Q: What does r²SCAN give for Ba₂Mg₁₅Ag₂ [R3̄m, rhombohedral]?
A: The E_f is -0.05 eV atom⁻¹.

Q: What does r²SCAN give for Nb₂VGa₂ [P4/mbm, tetragonal]?
A: The E_f is -0.35 eV atom⁻¹.

Task: estimate the r²SCAN result for CsIrS₂ [R3̄m, rhombohedral].
Answer: E_f -0.81 eV atom⁻¹

Task: estimate the r²SCAN+rVV10 result for C₇H₁₆N₂O₄ [P2₁, monoclinic].
Answer: E_f -0.48 eV atom⁻¹

Q: What does r²SCAN+rVV10 give for C₅H₅AgN₂O₄ [C2/c, monoclinic]?
A: The E_f is -0.25 eV atom⁻¹.

Q: What does r²SCAN give for Sr₃RhO₆ [R3̄, rhombohedral]?
A: The E_f is -2.14 eV atom⁻¹.

Task: estimate the r²SCAN+U result for Cs₃TlCo₂F₈ [P3̄m1, trigonal].
Answer: E_f -2.50 eV atom⁻¹

Task: estimate the r²SCAN result for Fe6RhIr [P4/mmm].
Answer: E_f -0.16 eV atom⁻¹

Q: What does r²SCAN give for LaRuZn3 [P21/m]?
A: The E_f is -0.25 eV atom⁻¹.

Q: What does r²SCAN give for La3S5 [P63/mcm]?
A: The E_f is -2.31 eV atom⁻¹.

Task: estimate the r²SCAN result for YMg5Rh6 [Cmmm].
Answer: E_f -0.55 eV atom⁻¹

Task: estimate the r²SCAN result for gupeiite (Fe₃Si).
Answer: E_f -0.20 eV atom⁻¹
Experiment gives Fe3Si (Fm-3m) a formation enthalpy of -93.8 kJ/mol, or -0.243 eV/atom (298 K).

Task: estimate the r²SCAN+rVV10 result for C7H7BrSe [Pna21].
Answer: E_f 0.01 eV atom⁻¹

Task: estimate the r²SCAN result for YAuAl₃ [Pnma, orthorhombic].
Answer: E_f -0.55 eV atom⁻¹

Task: estimate the r²SCAN result for MnRhPt₆ [P4/mmm, tetragonal].
Answer: E_f -0.25 eV atom⁻¹

Q: What does r²SCAN+rVV10 give for C₁₇H₁₂O₅ [P1̄, triclinic]?
A: The E_f is -0.25 eV atom⁻¹.

Task: estimate the r²SCAN result for Ca2IrZn2 [C2/m].
Answer: E_f -0.40 eV atom⁻¹

Q: What does r²SCAN give for Mg₅InGa₂ [Imm2, orthorhombic]?
A: The E_f is -0.09 eV atom⁻¹.

Task: estimate the r²SCAN+U result for MgCrTi(PO₄)₃ [R3c, rhombohedral].
Answer: E_f -2.74 eV atom⁻¹

Task: estimate the r²SCAN+rVV10 result for Ba₂FeTe₃ [Pnma, orthorhombic].
Answer: E_f -1.40 eV atom⁻¹

Task: estimate the r²SCAN+rVV10 result for AuGaI4 [I-4].
Answer: E_f -0.34 eV atom⁻¹

Task: estimate the r²SCAN result for NiPd₄Pt [C2/m, monoclinic].
Answer: E_f -0.03 eV atom⁻¹

Task: estimate the r²SCAN result for LiHgPuO5 [C2/c].
Answer: E_f -1.86 eV atom⁻¹

Task: estimate the r²SCAN+rVV10 result for PaBr₃Cl [Cmcm, orthorhombic].
Answer: E_f -1.77 eV atom⁻¹

Q: What does r²SCAN give for Sr₃Pd₂Ag₉ [Immm, orthorhombic]?
A: The E_f is -0.24 eV atom⁻¹.

Q: What does r²SCAN give for Ca2Ga5Sn [Cmcm]?
A: The E_f is -0.43 eV atom⁻¹.

Task: estimate the r²SCAN+rVV10 result for RbCe2CuS4 [Cmcm].
Answer: E_f -1.90 eV atom⁻¹

Task: estimate the r²SCAN+rVV10 result for C₂H₉N₄NaO₃S [P1̄, triclinic].
Answer: E_f -0.55 eV atom⁻¹

Q: What does r²SCAN give for Zr₆CoRh₂ [Amm2, orthorhombic]?
A: The E_f is -0.40 eV atom⁻¹.

Task: estimate the r²SCAN result for La₂Ag₃Ga [Pmm2, orthorhombic].
Answer: E_f -0.41 eV atom⁻¹

Task: estimate the r²SCAN+rVV10 result for Rb2ZnGeS4 [Fddd].
Answer: E_f -1.07 eV atom⁻¹

Q: What does r²SCAN+rVV10 give for Cu₃Pt₃Te₈ [R3̄m, rhombohedral]?
A: The E_f is -0.23 eV atom⁻¹.